Simulation summary

Calculations on a Cl-on-O substitution in La5Si3O (P63/mcm) (substituted fraction x = 1/4) with BLYP (remark: doubtful: it includes the strain energy of another functional's geometry) yield a ΔE_sub of 2.45 eV.